When Fe substituting for Mn in Cs2MnSnTe4 (P-1) (1 in 4) is calculated with r2SCAN+rVV10 (remark: doubtful: it includes the strain energy of another functional's geometry), the substitutional energy is 1.4 eV.
We ran r2SCAN meta-GGA on silver at the rhodium position (next to 6 Lu and 3 Sn) in SnRhLu (No. 157) (1 in 9) and found that its electronic density of states near the Fermi level (within about 0.4 eV) is 0.433 states/eV per atom.